Formula & Symmetry & Theory & Formation energy from the elements [eV/atom] & observed \\
\hline
trigonal Sc2WO6 & P-31m & r2SCAN meta-GGA & -3.10 & - \\
monoclinic GaAlO3 & - & r2SCAN meta-GGA & -2.70 & - \\
tetragonal ScTaO3S & P4/nmm & r2SCAN+rVV10 & -2.85 & - \\
W5Si3-type Cr5Si3 & - & r2SCAN meta-GGA & -0.19 & formation enthalpy = -270 kJ/mol \\
orthorhombic Sc2S3 & Fddd & r2SCAN meta-GGA & -2.20 & formation enthalpy = -1171.5 kJ/mol (298 K) \\
monoclinic AgSbO3 & C2/m & r2SCAN meta-GGA & -1.14 & - \\
triclinic Ag4WTe4 & P-1 & r2SCAN+rVV10 & -0.06 & - \\
triclinic CoTa2O7 & P-1 & HSE06+D3 & -2.26 & - \\